{"formula": "monoclinic In2Si2O7", "sg": "No. 12", "case": "uniaxial [001] strain of -1%", "xc": "r2SCAN+D3(BJ)", "strain energy [meV atom⁻¹]": 0.573, "uniaxial stress (+ tensile, − compressive) [GPa]": -1.528}
{"formula": "chalcopyrite CdGeAs2", "sg": "I-42d", "case": "+3% uniaxial strain along [110], other dimensions held", "xc": "AM05", "strain energy [meV atom⁻¹]": 6.689, "uniaxial stress (+ tensile, − compressive) [GPa]": 2.873}
{"formula": "In4Ga3P3As4", "sg": "R3m", "case": "+1.5% uniaxial strain along [0001]", "xc": "PET-OMat-S (machine-learned potential)", "strain energy [meV atom⁻¹]": 1.877, "uniaxial stress (+ tensile, − compressive) [GPa]": 1.555}
{"formula": "orthorhombic Si2Ge3C", "sg": "No. 44", "case": "+1% (001) biaxial strain, out-of-plane dimension fixed", "xc": "MACE-MPA-0 (machine-learned potential)", "strain energy [meV atom⁻¹]": 2.022, "⟨σ∥⟩ (tension positive) [GPa]": 1.746}
{"formula": "tetragonal NiSn4", "sg": "No. 139", "case": "(001) plane strained biaxially by -2.4%", "xc": "r2SCAN", "remark": "doubtful", "strain energy [meV atom⁻¹]": 14.47}
{"formula": "MgCd4O5", "sg": "I-4", "case": "-2.25% uniaxial strain along [001]", "xc": "r2SCAN", "strain energy [meV atom⁻¹]": 0.634, "uniaxial stress (+ tensile, − compressive) [GPa]": -0.550}
{"formula": "rhombohedral B5P3Sb2", "sg": "No. 160", "case": "(0001) plane strained biaxially by +2%", "xc": "PBEsol", "strain energy [meV atom⁻¹]": 11.38, "⟨σ∥⟩ (tension positive) [GPa]": 6.276}
{"formula": "monoclinic Cs5H3F2", "sg": "No. 12", "case": "+2.4% (001) biaxial strain, out-of-plane dimension fixed", "xc": "r2SCAN", "strain energy [meV atom⁻¹]": 3.619, "⟨σ∥⟩ (tension positive) [GPa]": 0.761}